Na3SrNb4O12 (space group R-3c), (10-10) surface; r2SCAN meta-GGA; specific surface energy: 1.2 J m-2
BiYCaSrO6 (space group P-1); r2SCAN meta-GGA; E_form: -2.7 eV per atom